SiO2 (amorphous, Si-CH3 coverage 4.1 nm⁻²), surface Si atom (bonded to 3 O, and to F of the adsorbate; 1.6 Å below the adsorbate-free surface's top heavy atom) beside reacted NF3 (split into CH3F2N (with CH3 from the slab, with no bond to the surface) and F (on Si)), surface concentration Γ = 0.69 nm⁻² by HSE06 ΔSCF on r2SCAN+rVV10 geometries (remark: its lab check passed, but had no case like this; one small patch, and a learned potential made the glass; other products may be lower) => core-level Si 2p3/2 binding energy (from the vacuum level of the adsorbate-free surface, calibrated to one measured line) 108.59 eV, core-level Si 2p3/2 binding-energy shift (relative to the substrate's own line) 0.48 eV
bare CoSi2(111) slab whose topmost trilayer is Si–Co–Si, Si atom (in C3H9Si; bonded to 3 C, and to Co of the surface) of reacted SiHMe3 (split into C3H9Si (on Co) and H (on Co and Si)), surface concentration Γ = 0.91 nm⁻² by r2SCAN ΔSCF on r2SCAN+rVV10 geometries (remark: its lab check passed, but had no case like this; other products may be lower) => core-level Si 2p3/2 binding energy (from the Fermi level, calibrated to one measured line) 99.18 eV, core-level Si 2p3/2 binding-energy shift (relative to the substrate's own line) -0.21 eV, initial-state part of the Si 2p3/2 shift (relative to the substrate's own line) -0.99 eV, final-state (screening) part of the Si 2p3/2 shift (relative to the substrate's own line) 0.78 eV
beta-Si3N4 (0001) (clean surface), surface Si atom (bonded to 3 N, and to Br of the adsorbate; 0.3 Å below the adsorbate-free surface's top heavy atom) beside intact adsorbed HBr, surface concentration Γ = 0.67 nm⁻² by HSE06 ΔSCF on r2SCAN+rVV10 geometries (remark: its lab check passed, but had no case like this; the surface is metastable, as it has a lower form; at best metastable, as a reacted form is lower) => core-level Si 2p3/2 binding energy (from the vacuum level of the adsorbate-free surface, calibrated to one measured line) 107.27 eV, core-level Si 2p3/2 binding-energy shift (relative to the substrate's own line) 0.46 eV
bare NiSi(010), in the setting Pnma, whose b is the shortest axis, surface Si atom (bonded to 4 Ni and Si, and to S of the adsorbate; level with the adsorbate-free surface's top heavy atom) beside reacted MeSH (split into CH3S (on Si) and H (on Si)), coverage 0.89 per nm² by RPBE ΔSCF on r2SCAN+rVV10 geometries (remark: its lab check passed, but had no case like this; the thin slab distorts; the surface is metastable, as it has a lower form; other products may be lower) => core-level Si 2p3/2 binding energy (from the Fermi level, calibrated to one measured line) 99.64 eV, core-level Si 2p3/2 binding-energy shift (relative to the substrate's own line) -0.04 eV
bare Si(100), with buckled dimers (p(2×2)), surface Si atom (bonded to 3 Si, and to C of the adsorbate; 0.2 Å below the adsorbate-free surface's top heavy atom) beside reacted ZnMe2 (split into CH3Zn (on Si) and CH3 (on Si)), coverage 0.85 per nm² by HSE06 ΔSCF on r2SCAN+rVV10 geometries (remark: its lab check passed, but had no case like this; other products may be lower) => core-level Si 2p3/2 binding energy (from the vacuum level of the adsorbate-free surface, calibrated to one measured line) 104.69 eV, core-level Si 2p3/2 binding-energy shift (relative to the substrate's own line) 0.40 eV
clean (001) face of TiSi2 in the C54 structure, Si atom (bonded to 3 H, and to Si and Ti of the surface) of intact adsorbed Si2H6, surface concentration Γ = 0.64 nm⁻² by PBEsol ΔSCF on r2SCAN+rVV10 geometries (remark: its lab check passed, but had no case like this; the thin slab distorts; the surface is metastable, as it has a lower form; partly dissociated, with a bond stretched by over 18%; at best metastable, as a reacted form is lower) => core-level Si 2p3/2 binding energy (from the Fermi level, calibrated to one measured line) 99.96 eV, core-level Si 2p3/2 binding-energy shift (relative to the substrate's own line) 0.80 eV
bare MgO(100) surface, Si atom (bonded to 3 H and N, and to O of the surface) of intact adsorbed SiH3(NiPr2), surface concentration Γ = 0.71 nm⁻² by r2SCAN ΔSCF on r2SCAN+rVV10 geometries (remark: its lab check passed, but had no case like this) => core-level Si 2p3/2 binding energy (from the vacuum level of the adsorbate-free surface, calibrated to one measured line) 105.11 eV
H/Si0.5Ge0.5(100)-(2×1) with two H per dimer, one on each atom by r2SCAN ΔSCF on r2SCAN+rVV10 geometries (remark: one random arrangement of the alloy) => core-level Si 2p3/2 binding energy (interior line, about 4 Å deep, from the vacuum level, calibrated to one measured line) 103.95 eV